Q: What does r2SCAN+U give for PuAgK$_2$Cl$_8$ (space group No. 2)?
A: The atomic volume is 31.5 A^3/atom.

Task: estimate the r2SCAN meta-GGA result for La6Fe2Cu (space group Immm).
Answer: atomic volume 28.6 A^3/atom